Computed values

r2SCAN predicts that orthorhombic CaInGa3 [Pmn21] has a width of hyperbolic range of 0.00 eV and a mean interband ε2 from 800 to 2500 nm of 46.